Simulation summary

detailed balance with unit sticking on rev-vdW-DF2 predicts that chd adsorbed on Si-terminated hexagonal MoSi2(10-11) (chd: 1,3-cyclohexadiene) (remark: this method missed its lab check on binding energies) has a log10 of the thermal desorption rate constant k_des in s⁻¹ at 200 °C of 2.9, a log10 of the thermal desorption rate constant k_des in s⁻¹ at 300 °C of 5.5 and a log10 of the thermal desorption rate constant k_des in s⁻¹ at 400 °C of 7.3. detailed balance with unit sticking on rev-vdW-DF2 gives a N2 surface species on C54-TiSi2(131) with Si and Ti in the outermost layer (axis lengths a < b < c) (remark: this method missed its lab check on binding energies) a log10 of the thermal desorption rate constant k_des in s⁻¹ at 200 °C of 8.0, a log10 of the thermal desorption rate constant k_des in s⁻¹ at 300 °C of 9.4 and a log10 of the thermal desorption rate constant k_des in s⁻¹ at 400 °C of 10.3. detailed balance with unit sticking on RPBE//rev-vdW-DF2 predicts that the BBr3 adsorbate on Mo(111) (remark: the same calculation in rev-vdW-DF2 missed its lab check on binding energies; some starts fell apart, so it may be short-lived) has a log10 of the thermal desorption rate constant k_des in s⁻¹ at 200 °C of -3.6, a log10 of the thermal desorption rate constant k_des in s⁻¹ at 300 °C of -0.2 and a log10 of the thermal desorption rate constant k_des in s⁻¹ at 400 °C of 2.2. detailed balance with unit sticking on RPBE//rev-vdW-DF2 gives CH3 adsorbed on Ru(10-11) (remark: the same calculation in rev-vdW-DF2 missed its lab check on binding energies) a log10 of the thermal desorption rate constant k_des in s⁻¹ at 200 °C of -3.6, a log10 of the thermal desorption rate constant k_des in s⁻¹ at 300 °C of -0.1 and a log10 of the thermal desorption rate constant k_des in s⁻¹ at 400 °C of 2.3. detailed balance with unit sticking on optB88-vdW//rev-vdW-DF2 predicts that HF adsorbed on Si-terminated MnP-type RhSi(011) (axes b < a < c) (remark: the same calculation in rev-vdW-DF2 missed its lab check on binding energies) has a log10 of the thermal desorption rate constant k_des in s⁻¹ at 200 °C of 10.6, a log10 of the thermal desorption rate constant k_des in s⁻¹ at 300 °C of 11.1 and a log10 of the thermal desorption rate constant k_des in s⁻¹ at 400 °C of 11.5. detailed balance with unit sticking on rev-vdW-DF2 predicts that the CH3 adsorbate on Pt(111) (remark: this method missed its lab check on binding energies) has a log10 of the thermal desorption rate constant k_des in s⁻¹ at 200 °C of -7.2, a log10 of the thermal desorption rate constant k_des in s⁻¹ at 300 °C of -3.2 and a log10 of the thermal desorption rate constant k_des in s⁻¹ at 400 °C of -0.5. detailed balance with unit sticking on rev-vdW-DF2 gives Rh(EtCp)(chd) adsorbed on Rh(111) (chd: 1,3-cyclohexadiene) (remark: this method missed its lab check on binding energies) a log10 of the thermal desorption rate constant k_des in s⁻¹ at 200 °C of 1.8, a log10 of the thermal desorption rate constant k_des in s⁻¹ at 300 °C of 4.5 and a log10 of the thermal desorption rate constant k_des in s⁻¹ at 400 °C of 6.4. detailed balance with unit sticking on r²SCAN+rVV10//rev-vdW-DF2 predicts that adsorbed cyclo[CH2CH2CH2CH2CHCH] on the Si-terminated tetragonal WSi2(112) surface (remark: the same calculation in rev-vdW-DF2 missed its lab check on binding energies) has a log10 of the thermal desorption rate constant k_des in s⁻¹ at 200 °C of 2.2, a log10 of the thermal desorption rate constant k_des in s⁻¹ at 300 °C of 4.9 and a log10 of the thermal desorption rate constant k_des in s⁻¹ at 400 °C of 6.8. detailed balance with unit sticking on optB88-vdW//rev-vdW-DF2 predicts that the AlCl adsorbate on Ir(111) (remark: the same calculation in rev-vdW-DF2 missed its lab check on binding energies) has a log10 of the thermal desorption rate constant k_des in s⁻¹ at 200 °C of -20.7, a log10 of the thermal desorption rate constant k_des in s⁻¹ at 300 °C of -14.4 and a log10 of the thermal desorption rate constant k_des in s⁻¹ at 400 °C of -10.0. detailed balance with unit sticking on optB88-vdW//rev-vdW-DF2 predicts that CH3I* on Al/Co-terminated CoAl(110) (remark: the same calculation in rev-vdW-DF2 missed its lab check on binding energies) has a log10 of the thermal desorption rate constant k_des in s⁻¹ at 200 °C of 5.8, a log10 of the thermal desorption rate constant k_des in s⁻¹ at 300 °C of 7.4 and a log10 of the thermal desorption rate constant k_des in s⁻¹ at 400 °C of 8.5. detailed balance with unit sticking on RPBE//rev-vdW-DF2 gives Al(CH3CH(CH2)CH3)Cl2 on the Al/Ir-terminated IrAl(110) surface (remark: the same calculation in rev-vdW-DF2 missed its lab check on binding energies) a log10 of the thermal desorption rate constant k_des in s⁻¹ at 200 °C of 10.6, a log10 of the thermal desorption rate constant k_des in s⁻¹ at 300 °C of 11.9 and a log10 of the thermal desorption rate constant k_des in s⁻¹ at 400 °C of 12.8. detailed balance with unit sticking on rev-vdW-DF2 gives atomic fluorine adsorbed on cobalt (0001) (remark: this method missed its lab check on binding energies) a log10 of the thermal desorption rate constant k_des in s⁻¹ at 200 °C of -31.8, a log10 of the thermal desorption rate constant k_des in s⁻¹ at 300 °C of -23.7 and a log10 of the thermal desorption rate constant k_des in s⁻¹ at 400 °C of -18.1. detailed balance with unit sticking on r²SCAN+rVV10//rev-vdW-DF2 predicts that Ni(iPr-dad)2 adsorbed on Ni/Si-terminated NiSi(111) (iPr-dad: 1,4-diisopropyl-1,4-diazabutadiene) (remark: the same calculation in rev-vdW-DF2 missed its lab check on binding energies) has a log10 of the thermal desorption rate constant k_des in s⁻¹ at 200 °C of -1.1, a log10 of the thermal desorption rate constant k_des in s⁻¹ at 300 °C of 2.6 and a log10 of the thermal desorption rate constant k_des in s⁻¹ at 400 °C of 5.2. detailed balance with unit sticking on optB88-vdW//rev-vdW-DF2 predicts that AlH2(CH3O) adsorbate on Al3Ta(110), Al-terminated (remark: the same calculation in rev-vdW-DF2 missed its lab check on binding energies) has a log10 of the thermal desorption rate constant k_des in s⁻¹ at 200 °C of -7.8, a log10 of the thermal desorption rate constant k_des in s⁻¹ at 300 °C of -3.4 and a log10 of the thermal desorption rate constant k_des in s⁻¹ at 400 °C of -0.3. detailed balance with unit sticking on r²SCAN+rVV10//rev-vdW-DF2 predicts that C2H2 adsorbed on Cu(111) (remark: the same calculation in rev-vdW-DF2 missed its lab check on binding energies) has a log10 of the thermal desorption rate constant k_des in s⁻¹ at 200 °C of -3.1, a log10 of the thermal desorption rate constant k_des in s⁻¹ at 300 °C of 0.4 and a log10 of the thermal desorption rate constant k_des in s⁻¹ at 400 °C of 2.8. detailed balance with unit sticking on r²SCAN+rVV10//rev-vdW-DF2 predicts that Pt(CH3)2(cod) adsorbed on Si-terminated PtSi(011) (axes b < a < c) (cod: 1,5-cyclooctadiene) (remark: the same calculation in rev-vdW-DF2 missed its lab check on binding energies) has a log10 of the thermal desorption rate constant k_des in s⁻¹ at 200 °C of -7.5, a log10 of the thermal desorption rate constant k_des in s⁻¹ at 300 °C of -3.0 and a log10 of the thermal desorption rate constant k_des in s⁻¹ at 400 °C of 0.2.